DFT results

Formula  Theory  Remark  Energy difference E(surface bonds broken) − E(lowest intact form) [eV]
a 5-atom Mn cluster on α-cristobalite SiO2(101) with 4.9 F per nm²  r2SCAN+rVV10  this method missed its lab check; reactions weren't searched for, so a lower one may exist  -0.13